[HISS] SrAuAs in P63/mmc, (11-20) surface plane, slab thickness = 6.7 Å: ionization potential = 4.30 eV
[DFT-r2SCAN] Cs2PaF7 in C2/c, (001) surface plane, slab thickness = 3.5 Å: ionization potential = 7.90 eV